Computed values

* B2 NiMn (Pm-3m, #221), Co_Mn center, substitution level 1/16: DFT (r2SCAN) lattice constant a 2.911 Å, mean distance from the doped site to its 8 nearest neighbours 2.516 Å, change in volume per atom -0.876 %
* Nb4Cr4CN3 (Amm2): DFT (r2SCAN) lattice constant a 3.022 Å, lattice constant b 6.052 Å, lattice constant c 14.70 Å
* ZrCo3B2 (R-3m, #166), Nb_Zr center (site 1 of 2), substitution level 1/6: DFT (r2SCAN) lattice constant a 8.351 Å, lattice constant c 8.904 Å, mean distance from the doped site to its 20 nearest neighbours 2.886 Å, change in volume per atom -0.855 %
* Cu2ZnSnSe4 (I-42m, #121), Sb_Se center, substitution level 1/16: DFT (r2SCAN) lattice constant a 5.699 Å, lattice constant c 11.53 Å, mean distance from the doped site to its 4 nearest neighbours 2.589 Å, change in volume per atom 1.233 %
* Ag4Al5 (C2/m), Pb substituting for Ag (next to 5 Ag and 7 Al), 1 in 12: DFT (r2SCAN) lattice constant a 9.040 Å, lattice constant b 3.058 Å, lattice constant c 11.94 Å, mean distance from the doped site to its 12 nearest neighbours 3.050 Å, change in volume per atom 3.874 %
* In2AsBi (I-42d, #122): DFT (r2SCAN) lattice constant a 6.445 Å, lattice constant c 12.77 Å, density 6.431 g/cm³, mean distance to the nearest neighbour 2.728 Å, shortest distance between two atoms 2.669 Å
* BeCdSe2 (Pmn21), Mg substituting for Be, 1 in 8: DFT (r2SCAN) lattice constant a 3.971 Å, lattice constant b 8.140 Å, lattice constant c 5.668 Å, mean distance from the doped site to its 4 nearest neighbours 2.545 Å, change in volume per atom 2.804 %
* V2MoO6 (P42/mnm, #136): DFT (PBEsol) lattice constant a 4.663 Å, lattice constant c 8.228 Å, density 5.454 g/cm³, mean distance to the nearest neighbour 1.910 Å, shortest distance between two atoms 1.880 Å
* high-temperature Ru2Ge3, Tc_Ru center (site 1 of 3), substitution level 1/16: DFT (r2SCAN) lattice constant a 5.746 Å, lattice constant c 9.268 Å, mean distance from the doped site to its 6 nearest neighbours 2.486 Å, change in volume per atom 0.251 %
* Hf2BN (Cmcm, #63): DFT (r2SCAN) lattice constant a 3.336 Å, lattice constant b 18.52 Å, lattice constant c 3.179 Å
* VW2CN2 (P-6m2, #187), Mo_W center, substitution level 1/8: DFT (r2SCAN) lattice constant a 2.853 Å, lattice constant c 8.282 Å, mean distance from the doped site to its 6 nearest neighbours 2.174 Å, change in volume per atom -0.115 %
* AcFBrI, Cl_F center in a sheet, substitution level 1/9: DFT (r2SCAN) lattice constant a 4.482 Å, height between the outermost atoms 4.375 Å, mean distance from the doped site to its 3 nearest neighbours 2.870 Å, change in area per atom 2.982 %
* LaRh4Ge2 (P42/mnm, #136): DFT (r2SCAN) lattice constant a 7.793 Å, lattice constant c 3.873 Å, density 9.824 g/cm³, mean distance to the nearest neighbour 2.593 Å, shortest distance between two atoms 2.523 Å
* Cu2NiSnO4 (P2/m), Zn substituting for Cu (site 1 of 2), 1 in 8: DFT (r2SCAN) lattice constant a 5.346 Å, lattice constant b 3.165 Å, lattice constant c 6.068 Å, mean distance from the doped site to its 2 nearest neighbours 1.863 Å, change in volume per atom 1.115 %
* Ga4B3As7 (Cm), Zn substituting for Ga (site 3 of 4), 1 in 12: DFT (r2SCAN) lattice constant a 6.455 Å, lattice constant b 3.729 Å, lattice constant c 21.88 Å, mean distance from the doped site to its 4 nearest neighbours 2.365 Å, change in volume per atom -0.461 %
* Mn3Si (Fm-3m), Fe substituting for Si, 1 in 8: DFT (r2SCAN) (remark: doubtful: the cells may be in different spin or electronic states, so their differences needn't come from the stated change) lattice constant a 5.667 Å, mean distance from the doped site to its 8 nearest neighbours 2.462 Å, change in volume per atom 5.314 %